rev-vdW-DF2 predicts that L12 FeNi$_3$ (Pm$\bar{3}$m) (remark: doubtful: it includes the strain energy of another functional's geometry) has an energy of mixing from Fe and Ni in the Fm-3m structure of -97.17 meV/atom.